Computed values

## the reaction 3 IrCp(CO)2(g) + 5 SiH3N(CH3)2(g) → Ir3Si5(s) + 4 CpH(g) + 5 HCN(g) + 6 CO(g) + 31/2 H2(g)
ωB97M-V with measured sublimation enthalpies and rev-vdW-DF2's formation energy of the solid results
remark: this method missed its lab check
298 K reaction enthalpy: 8.41 eV

## cubic nickel monoaluminide in Pm-3m, freestanding 0.61-nm-thick (110)-oriented thin film, 3 atomic layers, with 8.6 N atoms/nm² adsorbed in an ordered layer on the top face
RPBE on rescaled r²SCAN geometries results
N(E_F) per atom of the conductor: 0.634 states/(eV atom)

## amorphous In-Ga-Zn oxide (In:Ga:Zn = 1:4:1), In atom (with a share of the trapped electrons; neighbours O at 2.11, 2.14, 2.15, 2.31 and 2.51 Å; nearest metal In at 2.92 Å; 2.91 Å from the defect) at interstitial H (charge -1; as a hydroxyl; nearest metals Ga at 2.4 Å, Zn at 2.6 Å, In at 2.8 Å, In at 2.9 Å and Ga at 3.2 Å)
LAK on r²SCAN geometries results
remark: such values missed their lab check, which had only other elements; a learned potential made the glass; metals trap two of the electrons, and in HSE06 such forms are almost never as stable as charge +1
¹¹⁵In quadrupole coupling C_Q (eQV_zz/h): 317 MHz
asymmetry η_Q of the quadrupole coupling tensor: 0.29

## the gas-phase dissociation TeO2Br2⁻ → TeOBr2⁻ + O
ωB97M-V//ωB97X-D3(BJ) results
remark: not checked against measurements
energy change on dissociation at 0 K: 2.84 eV

## gas-phase addition reaction of WO2Cl2 with H2 giving WH(O)(OH)Cl2
r²SCAN-D4//ωB97X-D3(BJ) results
remark: not checked against measurements
ΔH_r(T = 298 K): 44.8 kJ/mol

## CH2N* -> HCN* + H* on RhSi(011) with the MnP structure, Si-terminated, in the b < a < c setting
rev-vdW-DF2 results
remark: this method missed its lab check
E_TS − E_IS, with the adsorbed reactant as initial state: 0.89 eV

## reaction Ta((CH3)3CN)(N(CH3)2)3* → Ta((CH3)3CN)(CH3NCH2)(N(CH3)2)2* + H* on Al-terminated Al3Ta(110) precovered with 15.1 H per nm², 1.86 nm² cell
r²SCAN+rVV10//rev-vdW-DF2 results
remark: the same calculation in rev-vdW-DF2 missed its lab check on clean surfaces' barriers
E_TS − E_IS, with the adsorbed reactant as initial state: 1.75 eV
transition-state energy relative to the gas-phase reactant: 0.54 eV

## the (11-25) twin boundary in WC-type MoP
r²SCAN results
remark: not checked against measurements
Griffith work of fracture to the crystal's plain, relaxed surfaces: 3.30 J/m2
ideal work of cleavage of the bulk crystal on the GB planes: 5.39 J/m2

## bare TiN(111), ending in Ti, surface N atom (bonded to 6 Ti; 1.1 Å below the surface's top heavy atom; one of 12 alike)
PBEsol ΔSCF on r²SCAN+rVV10 geometries results
remark: its lab check passed, but had no case like this
binding energy E_b of the nitrogen 1s level with respect to the Fermi energy after calibration to one experimental line: 397.69 eV
N 1s BE shift from the substrate signal: 0.25 eV

## m-hafnium dioxide, niobium-on-hafnium substitution, net spin 1 μB at charge 0 and 2 μB at charge -1
DD-r²SCAN + one-dimensional multiphonon theory with HSE06 coupling results
remark: such values missed their lab check badly, and real capture can be far faster
direct non-radiative multiphonon capture cross-section for electrons at 300 K, defect initially in charge state 0: 9.1e-17 cm²

## HfOsSi in P-62m, r2SCAN structure
r²SCAN + Boltzmann transport with a constant mean free path results
remark: this method missed its lab check; so anisotropic that a polycrystal's value can lie far from the mean
1/(e·abs(mean R_H)) at 295 K: 1.07 ×10²² cm⁻³

## LaF3 surface with (0001) orientation, reaction LaH3* → La vacancy + LaH3(g) at a top La atom (originally bonded to 9 F), 1.33 nm² cell
HSE06-D3(BJ)//r²SCAN+rVV10 results
remark: not checked against measurements
energy to desorb the etch product: 6.66 eV

## gaseous Mo(NH2O)(OH)Br2
PW6B95-D3(BJ)//ωB97X-D3(BJ) results
remark: the singlet is spin-contaminated, so the true gap may be twice this
singlet–triplet energy difference (singlet minus triplet): 32.1 kJ/mol

## CuAu-type InGaAs2, iridium-on-gallium substitution, net spin 1 μB at charge +1 and 2 μB at charge 0
HSE results
remark: the spin is unsure; such values missed their lab check
FWHM at 0 K of the luminescence from hole capture by a centre of charge 0: 0.10 eV

## (101) face of alpha-cristobalite SiO2 carrying 4.9 hydroxyls per square nanometre as single silanols, Al atom (in C3H7AlO; bonded to O, and to 2 O of the surface) of the adsorbed product of the step O-AlMe(OiPr)* + H → O-Al(OiPr)* + CH4 (earlier: AlMe2(OiPr) monomer binds at O-H and loses Me as CH4), coverage 0.61 per nm²
HSE06 ΔSCF on r²SCAN+rVV10 geometries results
remark: its lab check passed, but had no case like this; its calibration, in a metal, may not carry over; the product may have lower forms
Al 2p3/2 binding energy (referenced to the vacuum level of the adsorbate-free surface, calibrated to one measured line): 80.03 eV

## glassy Si2N2O, reaction Si-O + HBr → Si-Br + H-O of one molecule with one Si-O bond, at one 1.6 Å bond picked as typical, with the attacked Si bonded to 3 O and 1 N, and the leaving O to 2 Si at an angle of 145° to the bond, before the molecule comes
r²SCAN+rVV10 results
remark: a learned potential made the glass
net charge on the attacked Si by Bader partitioning: 3.23 e
Bader charge on the leaving O atom: -1.65 e

## amorphous Al2O3 with 7.2 OH/nm², reaction MoCl5 → MoCl4* + Cl* at a full inhibitor layer of benzotriazole (bound by benzotriazole + OH* → C6H4N3* + H2O; 3.6 per nm²), less one molecule per cell,, 1.11 nm² cell
optB88-vdW//r²SCAN+rVV10 results
remark: not checked against measurements; a product has no bond to the surface, and might desorb; one patch of a glass that a learned potential made; other bonds change too; the slab has a lower form
reaction energy from the separated reactants to the adsorbed products: -2.10 eV

## B in place of one Si atom 4.5 Å below the Si-terminated hexagonal MoSi2(10-11) surface
r²SCAN+rVV10 on rescaled rev-vdW-DF2 geometries results
remark: the same calculation in rev-vdW-DF2 missed its lab check on pure metals
E_subst for B replacing Si, with μ(B) = E(BH3, gas) − (3/2)E(H2, gas) and μ(Si) = E(solid Si) per atom: 0.50 eV

## β-PbF2(111), reaction Pb* + F* + CH3OH(g) → Pb(OCH3)* + HF(g) at a top Pb atom (originally bonded to 7 F), 1.35 nm² cell
r²SCAN+rVV10 results
remark: not checked against measurements
energy of reaction for ligand uptake: 0.52 eV

## gas-phase ion-pair formation e⁻ + Ge(NMe2)3 → Ge(NMe2)2⁺ + NMe2⁻ + e⁻
B2GP-PLYP-D3(BJ)//ωB97X-D3(BJ) results
remark: not checked against measurements
thermodynamic energy threshold E_thr at 0 K: 7.94 eV

## the reaction CH2CO* → CH2C* + O* on Ir(211)
harmonic transition-state theory on rev-vdW-DF2 results
remark: this method missed its lab check on barriers
log10 of the rate constant of the forward reaction in s⁻¹ at 200 °C: 5.8
log10 of the rate constant of the forward reaction in s⁻¹ at 300 °C: 6.8
log10 of the rate constant of the forward reaction in s⁻¹ at 400 °C: 7.5
common logarithm of the rate constant of the back reaction in s⁻¹ per site, at 300 °C and unit coverages: 3.4
log10 of the reactive sticking probability at 300 °C: 0.0

## Al2O3/Al0.25Ga0.75N(0001), mean line of the regular Ga atoms inside the Al0.25Ga0.75N in a stack
PBEsol ΔSCF on HSE06 geometries results
remark: one small model of the interface; the glass has partly ordered
Ga 2p binding energy relative to gas-phase GaCl3 (solid referenced to the Al0.25Ga0.75N valence band maximum, gas to the vacuum level): -10.32 eV

## tungsten aluminum boride MAB phase, r2SCAN structure, axes c < a < b
GGA-PBEsol results
average Fermi velocity: 5.52 ×10⁵ m/s

## β-Si3N4(0001) slab terminated by 6.0 NH2 and 6.0 NH per square nanometer of surface, surface N atom (bonded to 2 Si, and to Hf of the adsorbate; 1.4 Å below the adsorbate-free surface's top heavy atom) beside the adsorbed product of the step N-H* + HfCl4 → N-HfCl3* + HCl, coverage 0.67 per nm²
PBEsol ΔSCF on r²SCAN+rVV10 geometries results
remark: its lab check passed, but had no case like this; the product may have lower forms
N 1s binding energy (referenced to the vacuum level of the adsorbate-free surface, calibrated to one measured line): 400.08 eV
N 1s BE shift from the substrate signal: -0.47 eV

## one Fe atom on free-standing graphene with a single C vacancy whose 3 rim atoms are replaced by N, where it lands, in a periodic sheet of 71 atoms
r²SCAN+rVV10 results
work function Φ from the vacuum level on the atom's side: 3.68 eV

## the aqueous cleavage of the Ge-H bond of Ge(GeH3)2(OH)-H (a cluster model of germanium) by water, 3 further explicit waters, in pure water, direct path with no adduct
ωB97M-V/SMD//B3LYP-D4 results
remark: this method missed its lab check; the change with temperature is unreliable; ωB97M-V's barriers for Ge and SiGe are far above those from measured etch rates
activation free energy at 80 °C (largest rise from the reactants or any earlier minimum): 170.3 kJ/mol
log10 of the reaction rate per bond in 1/s from the Eyring equation for pure water at 80 °C: -12.3
activation free energy at 160 °C (largest rise from the reactants or any earlier minimum): 184.2 kJ/mol
log10 of the reaction rate per bond in 1/s from the Eyring equation for pure water at 160 °C: -9.3

## electron-impact ion-pair formation from gas-phase SO(OH) yielding SO⁺ and OH⁻
B2GP-PLYP-D3(BJ)//ωB97X-D3(BJ) results
remark: not checked against measurements
thermodynamic energy threshold E_thr at 0 K: 11.36 eV

## hexagonal cadmium(II) sulfide, chromium-on-cadmium substitution, with the pure elements as reservoirs
HSE results
remark: a hybrid suits this metal reservoir poorly; not checked against measurements
formation energy with the Fermi level at midgap: 0.13 eV
stable charge state q at midgap E_F: 0.00 e
defect formation energy at the valence band maximum (q = +2): -0.73 eV
defect formation energy at the valence band maximum (q = +1): -0.70 eV
defect formation energy at the valence band maximum (q = 0): 0.13 eV

## Mo3B2 in P4/mbm, r2SCAN structure
LAK + Boltzmann transport with a constant mean free path results
remark: the same calculation in r2SCAN missed its lab check
1/(e·abs(mean R_H)) at 295 K: 5.73 ×10²² cm⁻³
Hall mobility per nanometre of carrier mean free path (T = 295 K): 1.24 cm²/(V s)

## La-doped ZnO (P63mc, 6.25% of Zn sites substituted, 2.6×10²¹ cm⁻³), periodic array of neutral dopants, at the undoped r2SCAN lattice, no spin-orbit coupling
HSE06 on r²SCAN geometries results
remark: this method missed its lab check
optical effective mass of electrons m*_opt: 0.532 m_e
plasma energy E_p without background dielectric screening: 2.62 eV

## gaseous CoBr⁺, quartet, cation of: cobalt monobromide
ωB97X-D3(BJ) results
net atomic charge of cobalt in the Hirshfeld scheme: 0.91 e
net atomic charge of bromine in the Hirshfeld scheme: 0.09 e
Hirshfeld ρ_s(Co): 2.65
Hirshfeld ρ_s(Br): 0.35

## W (single atom) / free-standing pristine 1L 1H-NbS2, at the transition state for passing through
rev-vdW-DF2 results
atom-to-midplane distance of the sheet: 0.64 Å
net atomic charge of W from Bader analysis: 1.10 e
Hirshfeld-partitioned spin magnetization on W: 0.00 Bohr magnetons
total magnetisation: 0 Bohr magnetons
d_min(W–S): 2.22 Å
d_min(W–Nb): 2.63 Å